Calculated properties

bare monoclinic HfO2(-111), F atom (in F3S; bonded to S, and to Hf of the surface; F-S 1.86 Å, F-surface Hf 2.26 Å) of reacted SF4 (split into F3S (on Hf and O) and F (on Hf)), coverage 0.76 per nm²
functional: r²SCAN+rVV10
remark: other products may be lower
z coordinate relative to the highest non-hydrogen atom of the slab without adsorbate: 1.1 Å

bare wurtzite ZnO(10-10) surface, Cl atom (bonded to 2 Zn of the surface; Cl-surface Zn 2.25 to 2.47 Å) of the adsorbed product of the step TiCl3* → TiCl2* + Cl* (earlier: TiCl4 dissociates at its bond to Cl), θ = 0.75 nm⁻²
functional: r²SCAN+rVV10
remark: the product may have lower forms
z coordinate relative to the highest non-hydrogen atom of the slab without adsorbate: 2.1 Å

0.5 ML O(3-fold hollow)/Mo(110)-(2×1), Cl atom (bonded to W; Cl-W 2.27 Å; one of 2 alike) of intact adsorbed WCl5, θ = 0.89 nm⁻²
functional: r²SCAN+rVV10
remark: partly dissociated, with a bond stretched by over 18%; at best metastable, as a reacted form is lower
z coordinate relative to the highest non-hydrogen atom of the slab without adsorbate: 3.8 Å